First-principles data

crystal optics for second-harmonic generation (r²SCAN's bands, shifted to HSE06's gap) gives SrZnOSe (space group P6₃mc) (wavelength: 1064) a walk-off angle along the optimal phase-matching direction at 1064 nm of 7.0 deg, a refractive-index anisotropy at 1064 nm of 0.223 and a minimum phase-matchable second-harmonic wavelength λSH of 401 nm. r²SCAN+rVV10 gives SrCaNF (space group R3m) an εs of 17.6. full matrix elements in PBEsol, on HSE06's bands predicts that ordered WBSe₂.₅S₀.₅ (space group P3m1) (carriers: holes) has a hole mobility calculated with full matrix elements of 620 cm² V⁻¹ s⁻¹. r²SCAN+rVV10 gives RbCl₄ (space group I4₁/amd) a magnetic moment of 0.00 μ_B/atom.